dissociative attachment process e + HfI2 → I⁻ + HfI in the gas phase by PBE0-D3(BJ)//ωB97X-D3(BJ) (remark: not checked against measurements) => 0 K thermochemical limit for the reaction 0.90 eV
electron-impact cracking of TeH(SH) gas to TeH⁺ + SH + 2e⁻ by r2SCAN-D4//ωB97X-D3(BJ) (remark: not checked against measurements) => 0 K thermochemical limit for the reaction 11.15 eV
gas-phase dissociative electron attachment e⁻ + c-C3H6 → C3H5⁻ (SMILES [CH]1CC1) + H, parent molecule: cyclopropane by PBE0-D3(BJ)//ωB97X-D3(BJ) (remark: not checked against measurements) => 0 K thermochemical limit for the reaction 4.26 eV
gas-phase ion-pair formation e⁻ + GaMe2I → GaMe2⁺ + I⁻ + e⁻ by ωB97M-V//ωB97X-D3(BJ) (remark: not checked against measurements) => 0 K thermochemical limit for the reaction 6.31 eV
PH3⁺ + TiF4 + 2e⁻ fragmentation channel of gas-phase TiF4(PH3) under electron impact by B2GP-PLYP-D3(BJ)//ωB97X-D3(BJ) (remark: not checked against measurements) => 0 K thermochemical limit for the reaction 9.95 eV
gas-phase dissociative electron attachment e⁻ + GaCl(NMe2)2 → Ga(NMe2)2 + Cl⁻ by B2GP-PLYP-D3(BJ)//ωB97X-D3(BJ) (remark: not checked against measurements) => 0 K thermochemical limit for the reaction 1.03 eV
the gas-phase dissociative ionization e⁻ + HfF4(C2H4) → HfF3(C2H4) + F⁺ + 2 e⁻ by ωB97M-V//ωB97X-D3(BJ) (remark: not checked against measurements) => 0 K thermochemical limit for the reaction 23.55 eV
the gas-phase ion-pair formation e⁻ + InH3(OH2) → InH3⁻ + H2O⁺ + e⁻ by ωB97M-V//ωB97X-D3(BJ) (remark: not checked against measurements) => 0 K thermochemical limit for the reaction 12.40 eV
gas-phase dissociative electron attachment e⁻ + TiCp2Cl2 → TiCpCl2 + Cp⁻ by r2SCAN-D4//ωB97X-D3(BJ) (remark: not checked against measurements) => 0 K thermochemical limit for the reaction 0.65 eV
dissociative attachment process e + SnCl3Br → Br⁻ + SnCl3 in the gas phase by r2SCAN-D4//ωB97X-D3(BJ) (remark: not checked against measurements) => 0 K thermochemical limit for the reaction -0.36 eV
gas-phase dissociative ionization e⁻ + SiH(OEt) → SiH + OEt⁺ (rearranged) + 2 e⁻ by r2SCAN-D4//ωB97X-D3(BJ) (remark: not checked against measurements) => 0 K thermochemical limit for the reaction 10.83 eV
dissociative attachment process e + BrNO → Br⁻ + NO in the gas phase by PBE0-D3(BJ)//ωB97X-D3(BJ) (remark: not checked against measurements) => 0 K thermochemical limit for the reaction -2.02 eV
gas-phase dissociative ionization e⁻ + InCl3(NCMe) → InCl2(NCMe)⁺ + Cl + 2 e⁻, NCMe: acetonitrile by ωB97M-V//ωB97X-D3(BJ) (remark: not checked against measurements) => 0 K thermochemical limit for the reaction 10.63 eV
fragmentation of an isolated FeCl2(CO)2 molecule into FeCl2(CO)⁻ and CO upon electron attachment by r2SCAN-D4//ωB97X-D3(BJ) (remark: not checked against measurements) => 0 K thermochemical limit for the reaction -2.01 eV
gas-phase dissociative electron attachment e⁻ + Si(vinyl)F → SiF + C2H3⁻ by B2GP-PLYP-D3(BJ)//ωB97X-D3(BJ) (remark: not checked against measurements) => 0 K thermochemical limit for the reaction 3.04 eV
dissociative attachment process e + AlCl3 → Cl⁻ + AlCl2 in the gas phase by CCSD(T)//ωB97X-D3(BJ) (remark: not checked against measurements) => 0 K thermochemical limit for the reaction 1.44 eV
dissociative electron attachment to gas-phase TiF3 yielding TiF2⁻ + F by r2SCAN-D4//ωB97X-D3(BJ) (remark: not checked against measurements) => 0 K thermochemical limit for the reaction 5.62 eV
electron-induced heterolytic cleavage SiHF2I → SiF2I⁺ + H⁻ in the gas phase by B2GP-PLYP-D3(BJ)//ωB97X-D3(BJ) (remark: not checked against measurements) => 0 K thermochemical limit for the reaction 11.45 eV
dissociative ionization of gaseous HfCl2Br into HfCl2 + Br⁺ + 2 e⁻ by electron impact by r2SCAN-D4//ωB97X-D3(BJ) (remark: not checked against measurements) => 0 K thermochemical limit for the reaction 16.56 eV
gas-phase dissociative ionization e⁻ + TeH(OSiMe3) → TeH + OSiMe3⁺ (rearranged) + 2 e⁻ by ωB97M-V//ωB97X-D3(BJ) (remark: not checked against measurements) => 0 K thermochemical limit for the reaction 8.53 eV
dissociative attachment process e + CBr3I → I⁻ + CBr3 in the gas phase by PBE0-D3(BJ)//ωB97X-D3(BJ) (remark: not checked against measurements) => 0 K thermochemical limit for the reaction -1.41 eV
dissociative electron attachment to gas-phase SnH2(vinyl) yielding SnH2⁻ and neutral C2H3 by B2GP-PLYP-D3(BJ)//ωB97X-D3(BJ) (remark: not checked against measurements) => 0 K thermochemical limit for the reaction 0.96 eV
dissociative ionization of gaseous CClBrI into CBrI + Cl⁺ + 2 e⁻ by electron impact by ωB97M-V//ωB97X-D3(BJ) (remark: not checked against measurements) => 0 K thermochemical limit for the reaction 16.07 eV
dissociative electron attachment to gas-phase TiCl3(NCO) yielding TiCl2(NCO)⁻ + Cl by r2SCAN-D4//ωB97X-D3(BJ) (remark: not checked against measurements) => 0 K thermochemical limit for the reaction 2.36 eV
gas-phase dissociative ionization e⁻ + GeEt3 → GeEt2⁺ + C2H5 + 2 e⁻ by ωB97M-V//ωB97X-D3(BJ) (remark: not checked against measurements) => 0 K thermochemical limit for the reaction 9.45 eV
gas-phase dissociative attachment (e + Fe(OH)2 → OH⁻ + Fe(OH)) by r2SCAN-D4//ωB97X-D3(BJ) (remark: not checked against measurements; a ground state's spin is unsure) => 0 K thermochemical limit for the reaction 2.91 eV
electron-induced dipolar dissociation of gaseous B(OH)3 into B(OH)2⁺ and OH⁻ by r2SCAN-D4//ωB97X-D3(BJ) (remark: not checked against measurements) => 0 K thermochemical limit for the reaction 11.33 eV
gas-phase dissociative electron attachment e⁻ + InMe2(NEtMe) → InMe(NEtMe) + CH3⁻ by B2GP-PLYP-D3(BJ)//ωB97X-D3(BJ) (remark: not checked against measurements) => 0 K thermochemical limit for the reaction 2.69 eV
dissociative ionization of gaseous SiF2ClI into SiF2I + Cl⁺ + 2 e⁻ by electron impact by PBE0-D3(BJ)//ωB97X-D3(BJ) (remark: not checked against measurements) => 0 K thermochemical limit for the reaction 17.63 eV
the gas-phase dissociative electron attachment e⁻ + ScCl2(NCO) → ScCl2 + NCO⁻ by B2GP-PLYP-D3(BJ)//ωB97X-D3(BJ) (remark: not checked against measurements) => 0 K thermochemical limit for the reaction 1.92 eV
the gas-phase dissociative electron attachment e⁻ + Al(NMe2)3 → Al(NMe2)2⁻ + NMe2 by B2GP-PLYP-D3(BJ)//ωB97X-D3(BJ) (remark: not checked against measurements) => 0 K thermochemical limit for the reaction 2.90 eV
gas-phase dissociative electron attachment e⁻ + Me2SO → CH3SO⁻ + CH3, parent molecule: dimethyl sulfoxide by B2GP-PLYP-D3(BJ)//ωB97X-D3(BJ) (remark: not checked against measurements) => 0 K thermochemical limit for the reaction 1.20 eV